At the transition-state theory on r²SCAN+rVV10 (no better than guessing on published processes) level, the initial uptake of tricarbonyl(trimethylenemethane)ruthenium after the inhibitor 1-hexyne (100 Pa; a layer with a one-molecule gap in each cell wherever it stays) on pristine Ru(0001) against a methylated amorphous SiO<sub>2</sub> model of SiOCH bearing 2.8 Si-CH<sub>3</sub> and 1.4 OH groups per nm² (precursor pressure at the surface 10 Pa) (remark: this method missed its lab check on sticking probabilities; first steps on ideal surfaces, not a film's selectivity; one patch of a glass that a learned potential made; the slab may have a lower form; this approach missed its lab check on selectivity; uptake on Ru(0001) is rough; uptake on SiOCH may be too low) shows a log10 of the ratio of the uptake rate on Ru(0001) to that on SiOCH at 150 °C of -17.4.